Crystal, Space group, Theory, Paramagnetic Curie–Weiss temperature [K]
sodium manganese indium bromide (Na3MnIn3Br8), "R-3m, #166", r2SCAN+U+rVV10, -2.8
barium magnesium cobalt fluoride (BaMgCoF6), "C2/c, #15", r2SCAN+U, -0.21
Sr2LuOsO6, P21/c, r2SCAN, -291
Cu6IrO8Cl, "Fm-3m, #225", r2SCAN, -284
intermetallic TiAgAu4, "Pmmm, #47", r2SCAN, 161
C5H4MnN2O5, "P2_1, #4", r2SCAN+rVV10, -28
VS4At, P-1, r2SCAN, -363
copper magnesium vanadium oxide (CuMg2V2O8), "P2_1/c, #14", r2SCAN, 3.2